crystal  symmetry  functional  density [g/cm³]  formation energy with respect to competing phases [meV per atom]  cohesive energy E_c [eV/atom]  N(E_F) [per eV per atom]
CoCu21Ge3  Cmcm  r²SCAN  9.05  35  3.90  0.31
CoCuAl2  Fm-3m, #225  r²SCAN  6.04  65  4.29  0.38